Computed values

- amorphous Ga-Zn oxide (Ga:Zn = 1:1), O atom (bonded to 2 Ga and 1 Zn; 3.57 Å from the defect) at an O vacancy (charge 0; the missing O was bonded to 1 Ga and 2 Zn; nearest metals Zn at 1.4 Å, Ga at 1.7 Å, Zn at 1.9 Å, Ga at 3.1 Å and Ga at 3.4 Å): LAK on r2SCAN geometries (remark: such values missed their lab check; a learned potential made the glass) C_Q(¹⁷O) 4.00 MHz
- Si-terminated bare CoSi2(111) surface (outermost trilayer Si-Co-Si), Al atom (bonded to C and 2 Cl, and to Co of the surface) of intact adsorbed AlMeCl2, θ = 0.91 nm⁻²: PBEsol ΔSCF on r2SCAN+rVV10 geometries (remark: its lab check passed, but had no case like this; its calibration, in a metal, may not carry over; at best metastable, as a reacted form is lower) Al 2p3/2 core-level binding energy relative to EF (calibrated against one experimental peak) 73.43 eV
- a 4-atom Zn cluster on W(110), with half a layer of O in threefold hollows (2×1), unreacted with the surface: r2SCAN+rVV10 (remark: this method missed its lab check; a larger cell may hold a lower, longer shape; the flat form isn't level) E_upright/heaped − E_flat 0.28 eV
- second intermediate in the aqueous cleavage of the Si-Si bond of SiH2(SiH3)-SiH3 (a cluster model of silicon) by F⁻, 6 further explicit waters, etchant at 1 mol/L, associative path; at this point: with the bond broken and a new group on the center: B3LYP-D4/C-PCM d(Si–Si) for the bond to the leaving group 4.065 Å, internuclear separation R(Si–F) of the new bond 1.665 Å, angle θ between the newly formed bond and the bond to the leaving group (LG) 87 °
- a-Ga-Zn-O (cation ratio Ga:Zn = 5:1), Ga atom (bonded to 4 O; 3.50 Å from the defect) at an O vacancy (charge 0; the missing O was bonded to 2 Ga and 1 Zn; nearest metals Ga at 1.6 Å, Ga at 1.7 Å, Zn at 2.6 Å, Ga at 3.0 Å and Ga at 3.3 Å): r2SCAN meta-GGA (remark: such values missed their lab check; a learned potential made the glass) C_Q (e²qQ/h) of ⁷¹Ga -7.7 MHz, asymmetry parameter of the nuclear quadrupole interaction 0.81
- a-In-Ga-O (cation ratio In:Ga = 1:2), O atom (bonded to 3 In; 3.08 Å from the defect) at an O vacancy holding one H (charge +1; as H on metal; the missing O was bonded to 1 In and 2 Ga; nearest metals Ga at 1.7 Å, In at 2.2 Å, Ga at 2.4 Å, In at 3.2 Å and Ga at 3.6 Å): LAK on r2SCAN geometries (remark: such values missed their lab check; a learned potential made the glass) C_Q(¹⁷O) 3.67 MHz
- amorphous oxide with a metal composition of In:Ga:Zn = 4:1:1, In atom (bonded to 5 O; 3.42 Å from the defect) at interstitial H (charge +1; as a hydroxyl; nearest metals Ga at 2.3 Å, Ga at 2.6 Å, In at 2.7 Å, Zn at 3.2 Å and In at 3.2 Å): r2SCAN meta-GGA (remark: not checked against measurements; a learned potential made the glass; without the cell's charged background, about 0.2 eV higher per unit of positive charge; with the core hole its sign may differ) In 1s binding energy shift without final-state effects, relative to the In average in the defect-free film 0.23 eV, In 1s binding energy shift without final-state effects, relative to the same atom in the absence of the defect -0.02 eV
- the reaction SiH3CH3* → SiH2CH3* + H* on Co/Si-terminated CoSi(100) precovered with 2.6 acac per nm², 1.56 nm² cell, acac: acetylacetonate: harmonic transition-state theory on RPBE//rev-vdW-DF2 (remark: the reactant is unbound in this method, so this means little) log10 of the forward rate coefficient in s⁻¹ at 200 °C 3.4, log10 of the forward rate coefficient in s⁻¹ at 300 °C 4.7, log10 of the forward rate coefficient in s⁻¹ at 400 °C 5.6
- wurtzite Al0.67Sc0.33N(0001) film sandwiched between two W(110) electrodes under short-circuit boundary conditions, 8 cation planes thick, ordered alloy with zigzag chains of the rarer cation, bcc W strained to fit the film, abrupt single-domain model, with 1/3 N added for each outermost cation at its top interface, at the bottom electrode: LDA on r2SCAN+rVV10 geometries (remark: the same calculation in r2SCAN+rVV10 missed its lab check; includes any change in the interface's bonding) change in electron barrier height on polarisation reversal (pointing away from the electrode minus towards it) -0.46 eV
- a-In-Ga-O (cation ratio In:Ga = 3:1), O atom (bonded to 3 In and 1 Ga; 3.86 Å from the defect) at an O vacancy (charge +2; the missing O was bonded to 2 In and 1 Ga; nearest metals Ga at 2.1 Å, In at 2.5 Å, In at 2.7 Å, In at 3.1 Å and In at 3.2 Å): HSE06 on r2SCAN geometries (remark: such values missed their lab check; a learned potential made the glass; the sign means little, as η is near 1) C_Q(¹⁷O) 2.68 MHz
- atomic I coadsorbed with acetylacetonate on Ru(0001) (acac preadsorbed at 2.5 per nm²), 1.59 nm² cell, acac: acetylacetonate: RPBE//rev-vdW-DF2 (remark: the same calculation in rev-vdW-DF2 missed its lab check on clean surfaces; the clean surface's cell may differ in width) ΔE_ads relative to the clean surface (positive = weaker adsorption) 0.17 eV
- zinc-blende GaAs (F-43m), interstitial Ti, charge +2, spin 1, about C3v symmetry, nucleus: Ti with 4 Ga at 2.66 to 2.71 Å and 6 As at 2.79 to 2.87 Å, part of the defect and with the most spin: PBEsol on HSE06 geometries (remark: not checked against measurements) ⁴⁷Ti quadrupolar coupling constant 22.3 MHz
- rutile SnO2 (P42/mnm), Cr on Sn's site, charge -1, spin 3/2, about D2h symmetry, nucleus: O with 3 Sn at 2.06 Å, 3.81 Å from the atom with the most spin, mean of 4 alike: r2SCAN on HSE06 geometries ¹⁷O NQCC 6.24 MHz, Voronoi spin population of the atom 0.003 electrons
- freestanding anatase (I41/amd) TiO2 (110) slab with 12 cation layers, H2O coverage of 3 per 25 Å² on each side: r2SCAN+rVV10 (remark: not checked against measurements; some molecules are loosely bound and turn easily; sensitive to the arrangement of H) effective co-ordination number of cation layer 1, counting inwards from the face whose vacuum level is higher 5.4, effective co-ordination number of cation layer 2, counting inwards from the face whose vacuum level is higher 5.9, effective co-ordination number of cation layer 3, counting inwards from the face whose vacuum level is higher 6.0, effective co-ordination number of cation layer 4, counting inwards from the face whose vacuum level is higher 6.0, effective co-ordination number of cation layer 5, counting inwards from the face whose vacuum level is higher 6.0, effective co-ordination number of cation layer 6, counting inwards from the face whose vacuum level is higher 6.0
- SiO2 on (001)-oriented Si, Si atom (bonded to 3 O at 1.64 to 1.69 Å and 1 S at 2.00 Å; bonded to the added S; 3.1 Å into the amorphous SiO2 from the interface) at a Si dangling bond (backed by three O) with added S (charge -1; 2.9 Å into the amorphous SiO2 from the interface) in a stack: PBEsol ΔSCF on HSE06 geometries (remark: atoms' shifts narrowly missed their lab check; one small model of the interface; the frozen core made Si's shifts 12% too large in test molecules; includes this model's interface dipole) ΔEB(Si 2p) referenced to the mean EB inside the Si without the defect 1.62 eV, initial-state component of the Si 2p binding-energy shift, referenced to the average peak position inside the pristine silicon -0.16 eV, screening contribution to the Si 2p binding-energy shift with respect to the average inside the silicon without the defect 1.78 eV
- undercoordinated Ge site (one dangling bond, three bonds to Ge) occupied by N instead of Ge near the interface between a film of GeO2 and its Ge(001) substrate, 1.5 Å deep in Ge, measured from interface 2: r2SCAN meta-GGA (remark: one site in one model; shallow levels aren't counted) stable charge q for EV ≤ EF ≤ EC of Ge 0.00 e
- Mo(110), with half a layer of O in threefold hollows (2×1), then modified (added Cl: 3.6 per nm²), recoil ejection of Cl from the surface, momentum imparted along the outward normal to the topmost atom, Cl, held to the surface by 3 Cl-Mo bonds, 1.12 nm² surface cell at 0 K: r2SCAN meta-GGA mean d_Cl-Mo to the surface prior to the kick 2.56 Å, q_Bader of the kicked Cl (before the kick) -0.51 e, mean partial charge from Bader analysis on the molybdenum attached to it before momentum transfer 0.57 e
- amorphous In-Ga-Zn oxide (In:Ga:Zn = 2:3:1), In atom (bonded to 5 O; to 6 O without the defect; 2.50 Å from the defect) at an O vacancy holding one H (charge +1; as H on metal; the missing O was bonded to 2 In and 2 Ga; nearest metals In at 2.1 Å, Ga at 2.2 Å, Ga at 2.4 Å, In at 2.5 Å and Zn at 2.9 Å): r2SCAN meta-GGA (remark: such values missed their lab check, which had only other elements; a learned potential made the glass) ¹¹⁵In C_Q -256 MHz, asymmetry parameter of the nuclear quadrupole interaction 0.64
- pristine Si-O bond near the interface of non-crystalline SiO2 on β-Ga2O3(-201), 1.7 Å into the amorphous SiO2 from interface 1, total charge 0, reaction: Si-O + H2O → Si-OH + H-O: r2SCAN meta-GGA (remark: one path at one site in one model; the bonds that change differ from those named; not checked against measurements) initial-state energy relative to the isolated neutral site and gas-phase H2O 0.57 eV, energy at the top of the minimum-energy path relative to the unreacted neutral site and isolated H2O 0.64 eV, final-state energy on the reaction path, measured from the unreacted neutral site and isolated H2O -0.47 eV
- interstitial H in amorphous In-Ga-Zn-O with an In:Ga:Zn atomic ratio of 2:2:1, sample #2, 168 atoms: HISS + transition-state theory with r2SCAN prefactors (remark: a learned potential made the glass; the activation energy is too high, to judge by measurements) log₁₀(D / cm² s⁻¹) in charge state +1 at 100 °C -23.4, log₁₀(D / cm² s⁻¹) in charge state +1 at 200 °C -18.5, log₁₀(D / cm² s⁻¹) in charge state +1 at 300 °C -15.3
- argutite (GeO2), V_Ge, net magnetization 1 μB (q = -3), 0 μB (q = -4): r2SCAN + one-dimensional multiphonon theory with HSE06 coupling (remark: from an extrapolated curve; other routes probably dominate; such values missed their lab check badly, and real capture can be far faster) direct multiphonon hole capture cross-section at room temperature, charge state -4 5.6e-16 cm²
- amorphous In-Ga-Zn oxide (In:Ga:Zn = 3:2:1), O atom (bonded to 2 In, 1 Ga and 1 Zn at 1.85 to 2.43 Å), defect-free, quenched sample 8: HSE06 on r2SCAN geometries (remark: such values missed their lab check; a learned potential made the glass) C_Q(¹⁷O) -3.41 MHz
- near-interface V_P at the HfO2/InP(001) interface, In-terminated, 2.0 Å into the InP from interface 2, the lower cation-terminated (001) face of InP against HfO2, at a site bonded to 4 In: r2SCAN meta-GGA (remark: one site in one model; shallow levels aren't counted; includes a wider rearrangement of the stack) stable defect charge at EF − EV = 0, with EV that of InP 3 e, equilibrium charge state with EF at the conduction band edge of InP -1 e
- ordered Hf0.5Zr0.5O2 (Pc), Y_Hf–Y_Zr complex, polar orthorhombic phase, Hf and Zr in alternate (001) planes, charge -1, spin 1/2, about C1 symmetry, nucleus: O with 2 Hf at 2.05 to 2.28 Å and 1 Zr at 2.18 Å, 2.36 Å from the atom with the most spin: HSE06 hybrid DFT (remark: this charge is never the stable one) p-orbital spin population in the atom's PAW sphere 0.227 electrons
- amorphous InGaZnO4 capped with amorphous HfO2, O atom (bonded to 1 H at 0.96 Å, 1 In at 2.23 Å and 2 Hf at 2.42 to 2.43 Å; bonded to the added H; 0.6 Å into the amorphous InGaZnO4 from the interface) at interstitial H (charge +1; 1.0 Å into the amorphous InGaZnO4 from the interface) in a stack: PBEsol ΔSCF on HSE06 geometries (remark: atoms' shifts narrowly missed their lab check; one small model of the interface) EB(O 1s, with defect) − EB(O 1s, same atom without defect) 2.20 eV, initial-state part of the defect-induced O 1s BE shift (same atom, with vs. without the defect) 1.47 eV, O 1s ΔBE, final-state part (with defect minus without, same atom) 0.73 eV
- orthorhombic HfO2 (Pca21), W_Hf, charge -2, spin 1, about C1 symmetry, nucleus: Hf with 7 O at 2.08 to 2.27 Å, 3.78 Å from the atom with the most spin: DD-PBE0 on HSE06 geometries (remark: hardly checked against measurements for such a metal; this charge is never the stable one; the electron may be partly the host's own; the isotropic part lacks core polarization) isotropic hyperfine coupling constant of ¹⁷⁷Hf 5.78 MHz, axial part (A∥ − A_iso)/2 of the ¹⁷⁷Hf hyperfine tensor 0.40 MHz
- dissociation of adsorbed CH3CH2I into adsorbed CH3CHI and H on CH2CHCH2-precovered Ir(111) (2.9 CH2CHCH2 per nm²), 1.03 nm² surface supercell: RPBE//rev-vdW-DF2 (remark: the layer rearranges into a higher form than its reference, and a lower one may exist; the reactant is unbound in this method, so this means little) activation energy from the adsorbed reactant 1.37 eV
- interstitial hydrogen in amorphous indium tin oxide (In:Sn = 5:1), sample #4, 155 atoms: HISS + transition-state theory with r2SCAN prefactors (remark: a learned potential made the glass; the activation energy is too high, to judge by measurements on In-Ga-Zn oxides) diffusion activation energy of the defect (charge state +1, 100–400 °C) 1.51 eV, log10 D0 (cm²/s), q = +1, 100–400 °C -1.2
- a-In-Zn-O (cation ratio In:Zn = 1:5), O atom (of a hydroxyl; neighbours Zn at 1.99 Å (which has 4 O), Zn at 2.15 Å (4 O), Zn at 2.18 Å (5 O); H at 0.997 Å; 1.0 Å from the defect) at interstitial H (charge +1; as a hydroxyl; nearest metals Zn at 2.2 Å, Zn at 2.4 Å, Zn at 2.6 Å, Zn at 2.7 Å and In at 2.8 Å), convolved with a 1 eV broadening function, energies calibrated on the observed peak of ZnO: r2SCAN with a full core hole (remark: not checked against measurements; a learned potential made the glass) maximum cross-section σ_max of the 1st of 2 O K-edge absorption peaks 1.47 Mb, σ_abs at O K-edge peak 2 of 2 1.19 Mb
- amorphous In-Ga-Zn oxide (In:Ga:Zn = 4:2:3), In atom (bonded to 5 O; 3.53 Å from the defect) at an O vacancy holding one H (charge -1; as H on metal; the missing O was bonded to 1 In, 1 Ga and 1 Zn; nearest metals Ga at 1.8 Å, Zn at 2.5 Å, In at 2.6 Å, Zn at 3.0 Å and In at 3.5 Å): r2SCAN meta-GGA (remark: such values missed their lab check, which had only other elements; a learned potential made the glass; it may ionize in a larger cell; metals trap two of the electrons, and in HSE06 such forms are almost never as stable as charge +1) ¹¹⁵In C_Q -182 MHz, asymmetry parameter of the nuclear quadrupole interaction 0.85
- bare Ag(111), ordered monolayer of the sulfonic acid C6H6O3S (R-SO3H → RSO3* + ½ H2, R = phenyl): BEEF-vdW on rev-vdW-DF2 geometries (remark: not checked against measurements; a small difference, which magnifies errors) differential reaction energy per molecule from 3.47 to 3.97 molecules/nm² (negative = favorable) -0.9 eV, differential reaction energy per molecule from 3.97 to 4.63 molecules/nm² (negative = favorable) -0.9 eV
- (100)-oriented HfF4 surface, reaction Hf* + 4 F* + 4 CH3COOH(g) → Hf vacancy + Hf(CH3COO)4(g) + 4 HF(g) at a top Hf atom (originally bonded to 6 F), surface unit cell of 1.52 nm²: RPBE//r2SCAN+rVV10 (remark: r2SCAN+rVV10 missed its lab check on which materials etch) overall reaction energy per removed atom 2.21 eV